Computed values

r²SCAN+U gives LiNbO3-type ZnTiO3 (R3c, No. 161) a shear modulus μ of 82 GPa and a tensile modulus of 217 GPa.
r²SCAN+rVV10 predicts that Na4CuSc2In3ZrS12 (P2/m, No. 10) has a shear modulus μ of 31 GPa and a tensile modulus of 77 GPa.
DFT (r2SCAN) gives anti-CdI2-type Ti2O (P-3m1) a shear modulus μ of 121 GPa and a tensile modulus of 301 GPa.
DFT (r2SCAN) gives SrLa3Al8 (R3m, No. 160) a shear modulus μ of 47 GPa and a tensile modulus of 115 GPa.
r²SCAN+rVV10 predicts that Al5As3SeS2 (Pmc2_1, No. 26) has a shear modulus μ of 29 GPa and a tensile modulus of 74 GPa.
r²SCAN+U predicts that Cu6PtO8 (P-1, No. 2) has a shear modulus μ of 50 GPa and a tensile modulus of 133 GPa.
DFT (r2SCAN) predicts that LuPaO4 (R-3m, No. 166) has a shear modulus μ of 96 GPa and a tensile modulus of 249 GPa.
r²SCAN+rVV10 predicts that SrSnGe (P3m1, No. 156) has a shear modulus μ of 28 GPa and a tensile modulus of 69 GPa.